LAK gives SrLaFeTiO6 in #216 a net magnetic moment of 0.2 μB/atom.

vdW-DF-C09 gives Ag3Cu3Sn2 in Pm (+1.5% biaxial strain in the (001) plane, other dimensions held) a density of states within about 0.2 eV of the Fermi level of 0.244 states/eV per atom.

LDA predicts that ordered Mg0.5Hg0.5Te in #74 has a computed band gap of 0.0 eV.

PBEsol predicts that W3Mo2 in Fmmm has a density of states within about 0.2 eV of the Fermi level of 0.514 states/eV per atom.

PBEsol gives HfNi4Sn in #216 (+2% (001) biaxial strain, out-of-plane dimension fixed) a density of states within about 0.2 eV of the Fermi level of 0.912 states/eV per atom, an energy relative to the unstrained cell of 12.52 meV/atom and a mean in-plane stress, positive in tension of 7.438 GPa.

PET-MAD-S 1.6 (machine-learned potential) gives TiRu2In in #123 a shear modulus (Hill average) of 84.24 GPa, a Young's modulus (Hill average) of 217.3 GPa, an elastic constant C11 of 343.4 GPa, an elastic constant C12 of 89.71 GPa, an elastic constant C13 of 100.9 GPa and an elastic constant C33 of 284.2 GPa.

LDA gives Sn4S2SeTe in #6 (ε_biax = -0.5% in the (100) plane) a mean electron effective mass of 0.22 m_e.

PBEsol gives a sheet of ordered Hf0.5Zr0.5Se2 a lattice constant a of 3.733 Å, a lattice constant b of 6.442 Å, a mean distance to the nearest neighbour of 2.660 Å, a height between the outermost atoms of 3.153 Å, a shortest distance from Hf to its first shell of neighbours of 2.655 Å and a longest distance from Hf to its first shell of neighbours of 2.661 Å.